Simulation summary

Formula, Space group, Method, Work function Φ [eV]
Fe8Co2Ga (10-1), C2/m, r²SCAN, 4.51